{"formula": "cubic Ir(100)/tetragonal Sr₃Ti₂O₇(001) stack", "xc": "r2SCAN+rVV10", "d_min (film–substrate) [Å]": 2.19, "interface dipole [eV]": 3.93}
{"formula": "bcc Ta(110)/orthorhombic GeS(100) stack, coincidence cell 2", "xc": "r2SCAN+rVV10", "d_min (film–substrate) [Å]": 2.39, "interface dipole [eV]": 0.643}
{"formula": "trigonal Sb₂Te(0001)/hexagonal MoS₂(0001) stack", "xc": "r2SCAN+rVV10", "d_min (film–substrate) [Å]": 3.55, "interface dipole [eV]": -0.481}
{"formula": "fcc Pt(110)/orthorhombic InS(100) stack", "xc": "r2SCAN+rVV10", "d_min (film–substrate) [Å]": 2.30, "interface dipole [eV]": -0.265}
{"formula": "rhombohedral Bi(011̄2)/wurtzite-derived Zn₂PN₃(100) stack", "xc": "r2SCAN+rVV10", "d_min (film–substrate) [Å]": 2.87, "interface dipole [eV]": -0.298}
{"formula": "I41/a SrMoO4(001) on Fd-3m Ca2Ta2O7(100)", "xc": "r2SCAN+rVV10", "d_min (film–substrate) [Å]": 2.14, "interface dipole [eV]": 0.236}
{"formula": "I4/mmm TiAl3(001) on R-3m YOF(0001)", "xc": "r2SCAN+rVV10", "d_min (film–substrate) [Å]": 2.06, "interface dipole [eV]": 1.53}
{"formula": "hexagonal AlB₂(0001)/rhombohedral InSe(0001) stack", "xc": "r2SCAN+rVV10", "d_min (film–substrate) [Å]": 3.31}
{"formula": "fcc Ag(110)/cubic BaSnO₃(110) stack, coincidence cell 2", "xc": "r2SCAN+rVV10", "d_min (film–substrate) [Å]": 2.24, "interface dipole [eV]": -0.466}
{"formula": "Fm-3m Au(100) on Immm Rb2PtS2(011)", "xc": "r2SCAN+rVV10", "d_min (film–substrate) [Å]": 2.64, "interface dipole [eV]": 2.76}
{"formula": "Pm-3m YPd3(100) on I41/amd ZrSiO4(110)", "xc": "r2SCAN+rVV10", "d_min (film–substrate) [Å]": 2.18, "interface dipole [eV]": -0.511}
{"formula": "cubic ScPd₃(111)/trigonal SrMg₂As₂(0001) stack, coincidence cell 2", "xc": "r2SCAN+rVV10", "d_min (film–substrate) [Å]": 2.43, "interface dipole [eV]": 1.53}
{"formula": "tetragonal TaO₂(110)/hexagonal CdS(101̄0) stack", "xc": "r2SCAN+rVV10", "d_min (film–substrate) [Å]": 2.24, "interface dipole [eV]": 0.379}
{"formula": "fcc Pt(100)/trigonal Ag₂BaS₂(101̄1) stack, coincidence cell 2", "xc": "r2SCAN+rVV10", "d_min (film–substrate) [Å]": 2.28, "interface dipole [eV]": 2.56}
{"formula": "orthorhombic AgCu₂PS₄(010)/6H SiC(101̄0) stack", "xc": "r2SCAN+rVV10", "d_min (film–substrate) [Å]": 1.83, "interface dipole [eV]": 0.204}
{"formula": "hexagonal Yb₃Si₅(101̄0)/trigonal La₂O₂S(0001) stack", "xc": "r2SCAN+rVV10", "d_min (film–substrate) [Å]": 1.82, "interface dipole [eV]": 1.43}